A Cd-site vacancy (V_Cd) in Cd2MgTe3 (Cc) (under growth conditions most conducive to the defect, on the 4a site at (0.0, 0.25, 0.5)) was studied in r2SCAN+rVV10 with HSE06 band edges (remark: further charges may be stable), where its E_f(q = +2, EF = E_VBM) equals 1.69 eV, its E_f(q = 0, EF = E_VBM) equals 2.22 eV, its E_f(q = -1, EF = E_VBM) equals 2.50 eV and its E_f(q = -2, EF = E_VBM) equals 3.50 eV. Within r2SCAN with HSE06 band edges, O-site F (F_O) in Ga2O7Si2 (P2_1/c) (lattice site 4e (0.3, 0.51, 0.15), growth environment where the defect forms most readily) is found to have an E_f(q = +1, EF = E_VBM) of -2.93 eV, an E_f(q = 0, EF = E_VBM) of 1.50 eV and an E_f(q = -1, EF = E_VBM) of 6.81 eV. An O-site vacancy (V_O) in alpha-B3LaO6 (Wyckoff site 8f, x = 0.11, y = 0.11, z = 0.72, optimal growth conditions for forming this defect) was studied in r2SCAN with HSE06 band edges (remark: further charges may be stable), where its E_f(q = +2, EF = E_VBM) equals -5.77 eV, its E_f(q = +1, EF = E_VBM) equals -1.28 eV and its E_f(q = 0, EF = E_VBM) equals 1.93 eV. Si vacancy in LiAlSi2O6 (C2/c) (in the growth that favours it most) was studied in r2SCAN with HSE06 band edges (remark: further charges may be stable), where its E_f(q = -2, EF = E_VBM) equals 12.37 eV, its E_f(q = -3, EF = E_VBM) equals 14.88 eV and its E_f(q = -4, EF = E_VBM) equals 18.87 eV. An O-site vacancy (V_O) in AgNa3O2 (Ibam) (at the chemical potential limit most favorable to the defect) was studied in r2SCAN with HSE06 band edges (remark: further charges may be stable), where its E_f(q = +2, EF = E_VBM) equals 1.49 eV, its E_f(q = +1, EF = E_VBM) equals 1.39 eV and its E_f(q = 0, EF = E_VBM) equals 2.23 eV. Within r2SCAN+rVV10 with HSE06 band edges, Sn on In's site in AgMg2InSe4 (I-42m) (in the growth that favours it most) (remark: further charges may be stable) is found to have an E_f(q = +1, EF = E_VBM) of -0.76 eV and an E_f(q = -1, EF = E_VBM) of 2.99 eV. Tl on Hg's site in TlHgGaF6 (P312) (in the growth that favours it most) was studied in r2SCAN with HSE06 band edges, where its E_f(q = +1, EF = E_VBM) equals -1.28 eV, its E_f(q = 0, EF = E_VBM) equals 0.73 eV and its E_f(q = -1, EF = E_VBM) equals 2.25 eV. Within r2SCAN+rVV10 with HSE06 band edges, a Ba self-interstitial (Ba_i) in Al3As5Ba3 (R-3c) (at the chemical potential limit most favorable to the defect) (remark: further charges may be stable) is found to have an E_f(q = +2, EF = E_VBM) of -0.85 eV and an E_f(q = +1, EF = E_VBM) of 0.25 eV. Cl on O's site in LaCO (C2/m) (in the growth that favours it most) was studied in r2SCAN with HSE06 band edges, where its E_f(q = +1, EF = E_VBM) equals -1.45 eV. Within r2SCAN+rVV10 with HSE06 band edges, Zr on Y's site in Ba2YAlSe5 (P-1) (in the growth that favours it most) (remark: further charges may be stable) is found to have an E_f(q = +1, EF = E_VBM) of -1.57 eV, an E_f(q = 0, EF = E_VBM) of 0.34 eV and an E_f(q = -1, EF = E_VBM) of 3.48 eV. Within r2SCAN with HSE06 band edges, Li on Zn's site in SrZn2O3 (Immm) (in the growth that favours it most) (remark: further charges may be stable) is found to have an E_f(q = +1, EF = E_VBM) of 1.04 eV and an E_f(q = -1, EF = E_VBM) of 1.23 eV. A P-site vacancy (V_P) in GeMg2P4Sn (I-4) (at the chemical potential limit most favorable to the defect) was studied in r2SCAN with HSE06 band edges, where its E_f(q = +3, EF = E_VBM) equals 1.21 eV, its E_f(q = +2, EF = E_VBM) equals 1.16 eV, its E_f(q = +1, EF = E_VBM) equals 1.15 eV, its E_f(q = 0, EF = E_VBM) equals 2.02 eV, its E_f(q = -1, EF = E_VBM) equals 3.24 eV and its E_f(q = -2, EF = E_VBM) equals 5.72 eV.